DFT results

## In4N2PAs in Cm
DFT (PBEsol) results
E$_{f}$: 0.09 eV per atom

## C$_{6}$H$_{12}$Cl$_{2}$HgN$_{4}$O$_{3}$ in No. 2
rVV10 results
E$_{f}$: -0.47 eV per atom